DFT results

Q: What does transition-state theory on rev-vdW-DF2//r2SCAN+rVV10 give for the reaction O-H* + HfCp(NMe2)3 → O-Hf(C5H5)(NMe2)2* + HNMe2 (HfCp(NMe2)3 = (cyclopentadienyl)tris(dimethylamido)hafnium) on (-111) facet of monoclinic HfO2 bearing 2.3 terminal and 2.3 bridging hydroxyl (OH) groups per square nanometer (1.31 nm² cell, gas at 10 Pa) (remark: this method missed its lab check on sticking probabilities; a lower path may exist)?
A: The common logarithm of the net per-site reaction rate in s⁻¹ at 150 °C, competition from other reactions ignored is 4.1, the common logarithm of the net per-site reaction rate in s⁻¹ at 250 °C, competition from other reactions ignored is 3.9, the common logarithm of the net per-site reaction rate in s⁻¹ at 350 °C, competition from other reactions ignored is 3.0 and the common logarithm of the net per-site reaction rate in s⁻¹ at 450 °C, competition from other reactions ignored is 2.1.